With DFT-r2SCAN, we obtain for the point defect O(i) in Y2Gd2Ba3O9 (R3, #146) a binding energy of a single interstitial O atom of 0.06 eV, a ΔV_rel(O_i) of 7.3 Å3 and a difference in total cell magnetic moment (with minus without one interstitial O atom) of 0.00 μB. Calculations on KScMo2O8 (P-3m1) with DFT-HSE06 yield a calculated energy band gap of 5.18 eV. With r2SCAN+rVV10, we obtain for AlCsS2 (I-42d, #122) a density of 3.33 g/cc, a decomposition energy ΔEd (compound minus competing phases) of 79 meV/atom and a cohesion energy of 4.15 eV per atom. Calculations on CsAs4O6F (C2/m) with HSE06+D3 yield a calculated energy band gap of 4.28 eV. With DFT-r2SCAN, we obtain for damiaoite (In2Pt) a magnetic moment per atom of 0.00 Bohr magnetons per atom. Calculations on the (3 3 1) facet of AgPdY2 (Fm-3m, #225) with DFT-r2SCAN yield a workfunction of 3.14 eV. With HSE06 defect energies with mass action, we obtain for WS2 (dopant: Nb, doping density: 10^20.52/cm³, growth: 1100 °C at anion share 0.78) a log₁₀ of the hole density in cm⁻³ of 20.52 and a chemical-potential supersaturation of -0.0884 eV. With DFT-PBE, we obtain for CdPt2Cs (P63/mmc, #194) a magnetic moment per atom of 0.00 Bohr magnetons per atom.